Calculated properties

formula	space group	functional	remark	result
Rb3K3TeS2Se3	R3	LAK	doubtful: it includes the strain energy of another functional's geometry	formation energy -1.10 eV/atom
Ca2RhCuGa	Imm2	HISS	-	density of states within about 0.2 eV of the Fermi level 0.349 states/eV per atom; shear modulus (Hill average) 27.60 GPa; Young's modulus (Hill average) 71.61 GPa; Poisson's ratio (Hill average) 0.297; longitudinal speed of sound in a polycrystal 4.380 km/s; transverse speed of sound in a polycrystal 2.352 km/s